First-principles data

* TiV$_2$Se$_6$, Ti$_{V}^{0}$ in a sheet, 27-atom supercell: r2SCAN (remark: doubtful) work function Φ 5.7 eV
* kagome-staircase nickel orthovanadate, Al$_{V}$, 1/4 substitution: BLYP net magnetic moment of the simulation cell (spin only) 10 μ_B, highest spin moment of any atom 1.489 μ_B
* La6C2N [C2/m], (010) surface, 3.6 Å film: MVS near-Fermi-level density of states (DOS, window half-width ≈ 0.2 eV) 1.024 states/eV per atom
* HfPtS$_4$ [P$\bar{3}$m1, #164], S$_{Pt}^{0}$, 24-atom supercell, elemental reference states: PET-OMat-S+D3(BJ) (machine-learned potential) defect formation energy 2.4 eV
* MgCu$_8$In$_3$ [Cm, #8]: HISS near-Fermi-level density of states (DOS, window half-width ≈ 0.4 eV) 0.282 states/eV per atom
* Cd$_3$Hg$_2$S$_4$Te [Imm2, #44]: HSE06 V/N 27 Å^3/atom
* ferroelectric lithium tantalate [R3c, #161], Ba$_{Ta}$, 1/8 substitution: r2SCAN a 5.212 Å, lattice parameter c 14.04 Å, doped-site bond distance d$_{avg}$, averaged over the 6 nearest neighbours 2.463 Å, relative change in volume per atom 4.583 %
* PtNb$_2$Te$_6$ [C2/m, #12], 2D sheet, 1 layer thick: r2SCAN+rVV10 work function Φ 4.8 eV
* Cd$_2$HgZn$_3$Se$_6$ [Cm, #8], Bi$_{Se}$ (next to 1 Cd, 2 Hg and 1 Zn), 1/18 substitution: r2SCAN a 15.64 Å, unit-cell parameter b 4.107 Å, lattice parameter c 10.13 Å, doped-site bond distance d$_{avg}$, averaged over the 4 nearest neighbours 2.764 Å, relative change in volume per atom 1.280 %
* SrBiO$_3$ [R3, #146], Li$_{i}^{0}$, 30-atom supercell, elemental reference states: WC (remark: doubtful: it includes the strain energy of another functional's geometry) defect formation energy -1.5 eV
* calcium carbonate-IIIb (100) surface [P$\bar{1}$, #2], thickness t = 8.7 Å: PBEsol VBM depth below vacuum 5.6 eV
* Ag$_2$PdF$_4$ [P2$_1$/c, #14]: PBEsol (remark: doubtful) electron band mass 1.57 m_e